Simulation summary

crystal & case & functional & remark & ΔE_sw (switching barrier) [meV per formula unit] & ΔE(reversed − initial), same dopant site occupancy [meV per formula unit] & ferroelectric polarization P_s along c, half of the total reversal 2P_s [μC/cm2] \\
\hline
polar orthorhombic (Pca21) ZrO2 with Mg on 3.12% of the cation sites and compensating vacancies on 1.56% of the O sites & stress-free, one quasi-random Zr31MgO63 cell, uniform polarization reversal with the polar and spacer layers swapping roles & LDA & not checked against measurements & 39.1 & 21.4 & 52.1 \\